| Compound | System | Functional | Remark | Result |
|---|---|---|---|---|
| freestanding (110)-oriented tetragonal ZrO$_2$ (P42/nmc) thin film with a thickness of 4 cation layers | hkl in the 3.6 × 3.6 × 5.2 Å cell setting, O → 2 F substitution at a coverage of 2 per 26 Å² on each surface | LDA on r2SCAN+rVV10 geometries | not checked against measurements; the film left that phase as it relaxed, and what it became depends on the search | surface excess energy per unit area, averaged over the top and bottom surfaces and referenced to the crystal and free HF and H$_2$O at 0 K -1.574 J m⁻²; total energy referenced to the monoclinic (P21/c) bulk crystal and isolated HF and H$_2$O at T = 0 K -595.0 meV per cation; vacuum-level difference ΔE$_{vac}$ between the two sides (absolute value) 0.00 eV |
| a free-standing (112) film of 8 cation layers cut from tetragonal (P42/nmc) HfO2 | indexed on a 3.6 × 3.6 × 5.2 Å cell, with 5 H2O taken up on each face per 36 Å² cell | one-shot HSE06 on r2SCAN+rVV10 orbitals and geometries | not checked against measurements; the film left that phase as it relaxed, and what it became depends on the search | slab energy in excess of the bulk crystal and free H$_2$O at 0 K, divided by the total area of both surfaces -0.972 J m⁻²; energy above the monoclinic bulk (space group P21/c), with H$_2$O referenced to the free molecule at 0 K -120.2 meV per cation |
| a free-standing (111) film of 2 cation layers cut from non-polar orthorhombic (Pbcn) Hf0.5Zr0.5O2 | indexed on a 4.9 × 5.7 × 5.2 Å cell, Hf and Zr in alternate planes, bare | PBEsol on r2SCAN+rVV10 geometries | not checked against measurements; the film left that phase as it relaxed, and what it became depends on the search | slab energy in excess of the bulk crystal divided by the total area of both surfaces 1.166 J m⁻²; relative energy with the bulk monoclinic (P21/c) phase set to zero 1026.1 meV per cation; vacuum-level difference ΔE$_{vac}$ between the two sides (absolute value) 0.01 eV |